Simulation summary

1. InGaZnO4 with an amorphous structure, Ga atom (with a share of the trapped electrons; neighbours O at 1.88, 1.89 and 1.92 Å; nearest metal In at 2.74 Å; 1.74 Å from the defect) at an O vacancy (charge 0; the missing O was bonded to 1 In, 1 Ga and 2 Zn; nearest metals In at 1.7 Å, Ga at 1.7 Å, Zn at 2.4 Å, Zn at 2.8 Å and In at 3.6 Å): HSE06 on r²SCAN geometries (remark: such values missed their lab check; a learned potential made the glass) quadrupole coupling C_Q of ⁷¹Ga -20.9 MHz, field-gradient asymmetry η 0.87
2. amorphous InGaZnO_x (In/Ga/Zn molar ratio 2/3/1), Ga atom (bonded to 5 O; 3.53 Å from the defect) at an O vacancy (charge 0; the missing O was bonded to 1 In and 2 Ga; nearest metals Ga at 1.4 Å, Ga at 1.7 Å, In at 2.3 Å, Ga at 3.5 Å and Zn at 3.6 Å): r2SCAN (remark: such values missed their lab check; a learned potential made the glass) quadrupole coupling C_Q of ⁷¹Ga 15.2 MHz, field-gradient asymmetry η 0.34
3. Ga2O3 with an amorphous structure, Ga atom (bonded to 4 O; 3.99 Å from the defect) at an O vacancy holding two H (charge +2; as one H on metal and a hydroxyl; the missing O was bonded to 4 Ga; nearest metals Ga at 1.8 Å, Ga at 2.1 Å, Ga at 2.2 Å, Ga at 2.4 Å and Ga at 3.3 Å): LAK on r²SCAN geometries (remark: such values missed their lab check; a learned potential made the glass) quadrupole coupling C_Q of ⁷¹Ga -3.7 MHz
4. amorphous InGaO_x (In/Ga = 1/2), Ga atom (bonded to 5 O at 1.88 to 2.08 Å), pristine, quenched model 2: HSE06 on r²SCAN geometries (remark: such values missed their lab check; a learned potential made the glass) quadrupole coupling C_Q of ⁷¹Ga -14.7 MHz